Simulation summary

Crystal, Symmetry, Case, Theory, Result
ScInO₃ (scandium indium oxide), "R3c, #161", -1.5% (0001) biaxial strain, PET-OMAD-S (machine-learned potential), lowest optical phonon at the zone centre (negative if imaginary) 140.6 cm⁻¹
fcc iridium, "Fm3̄m, #225", +0.75% (111) biaxial strain, LDA, "density of states within about 0.2 eV of the Fermi level 0.902 states/eV per atom; mean Fermi velocity 8.020 10⁵ m/s; energy relative to the unstrained cell 4.074 meV/atom; mean in-plane stress, positive in tension 6.219 GPa"